Calculated properties

hexagonal LuPdAl (P-62m, no. 189), (10-11)-oriented single crystal, current in the (10-11) plane at 90° to [-12-10], completely diffuse boundary scattering at the surfaces; PBEsol + a Boltzmann size-effect model (remark: not checked against measurements; its bulk resistivity comes from a calculation that missed its lab check; the lattice has imaginary phonons at 295 K in one or more functionals); thin-film resistivity at 295 K (5 nm thick): 53.2 μΩ cm; thin-film resistivity at 295 K (10 nm thick): 42.2 μΩ cm; thin-film resistivity at 295 K (20 nm thick): 37.0 μΩ cm
a bilayer of GaSe-type In2SSe (Se-In-In-S from the bottom) on InSe in AbbA CaaC stacking, sites lettered from the bottom, anions in capitals, strained to a common lattice; HSE06 on r2SCAN+rVV10 geometries (remark: not checked against measurements); valence band maximum relative to the vacuum above (at 0.19 of the way from Γ to K): -6.411 eV; share of the valence band maximum on layer 1 from the bottom: 50 %; share of the valence band maximum on layer 2 from the bottom: 50 %; conduction band minimum relative to the vacuum above (at Γ): -4.470 eV; share of the conduction band minimum on layer 1 from the bottom: 35 %; share of the conduction band minimum on layer 2 from the bottom: 65 %
bare tetragonal SrTiO3(001), TiO2-ended, surface O atom (bonded to 2 Ti and 2 Sr; level with the surface's top heavy atom; one of 16 alike); r2SCAN on r2SCAN+rVV10 geometries (remark: the real surface's full reconstruction is left out); Bader charge of O (ground state): -1.24 e; Bader charge of O (with the core hole, counting its charge): -0.78 e
Pt(111) with a terrace F coverage of 0.9 nm⁻², etch step *Pt + *F → PtF(g) (the Pt is an adatom, and takes F from the terrace), simulation cell with a 1.07 nm² cross-section parallel to the surface; r2SCAN+rVV10 (remark: another form of the site takes a further ligand with no barrier; its electronic state is in doubt; the open-shell product is less sure); zero-point correction to the reaction energy (to the separated products): -0.03 eV